Calculated properties

DFT-PBEsol gives trigonal MgZn5Se6 [#156] a static dielectric constant of 9.8.